Calculated properties

ordered Mg0.1Cd0.1Zn0.8Se in #156, -1.5% (10-10) biaxial strain by r²SCAN => mean atomic volume 23.3 Å³/atom
W6Mo in #69, +1% (010) biaxial strain by GGA-PBE => mean atomic volume 16.4 Å³/atom
Hg2AsBr in #160 by PET-OMat-S (machine-learned potential) => formation energy -0.18 eV atom⁻¹
Co2NiSi6 in #164, -3.6% (0001) biaxial strain by GGA-PBEsol => wavenumber of the lowest-lying optical phonon at the Brillouin zone centre (negative if imaginary) 125.0 cm⁻¹
Hf3NiSi4 in Pm, +0.75% biaxial strain in the (010) plane by GGA-PBE => mean atomic volume 16.5 Å³/atom
HfSnS4 in #65, -2% (001) biaxial strain by LDA => computed VBM–CBM gap 0.00 eV
MoSeTe, isolated sheet by WC => EA 3.67 eV
Ti3VO8 in #115, ε = +1.6% along [001], all other strain components zero by GGA-PBE (remark: doubtful) => density of electronic states g(E) within roughly 0.4 eV on either side of the Fermi level 0.244 states/eV per atom, spin polarisation near the Fermi level 89.74 %
HfPtSn in F-43m by PBE0 => computed minimum vertical band gap 3.138 eV
AlTiO3 in P3m1, at 4.5 GPa by r²SCAN => magnetic moment per atom 0.20 μ_B/atom
C15 ScFe2 by GGA-PBEsol => second-order elastic constant C44 84.27 GPa, largest on-site spin moment 1.560 μB, polycrystalline Poisson's ratio ν (Hill average) 0.299, vL (polycrystal) 6.241 km s⁻¹, isotropic aggregate VS 3.343 km s⁻¹, elastic Debye temperature θD 468.7 K
ordered InSe0.75S0.25, isolated sheet by GGA-PBEsol => conduction-band effective mass 0.19 m_0
KFe2F6 in C2/c by r²SCAN => largest on-site spin moment 4.170 μB
ordered Hf0.25Zr0.25Ti0.5O2 in #12, +0.5% (100) biaxial strain by GGA-PBE => computed minimum vertical band gap 2.116 eV
WO3 in P4/nmm, -2% biaxial strain in the (001) plane by SevenNet-0 (machine-learned potential) => energy relative to the unstrained structure 16.73 meV per atom, average in-plane stress (tensile positive) -9.163 GPa
PbSi3C2Ge2 in P3m1, on the lattice of SnSi3C2Ge2 by GGA-PBEsol => nearest-neighbor distance averaged over all atoms 2.160 Å, mean distance d_avg of the 10 nearest atoms from the Pb site 3.136 Å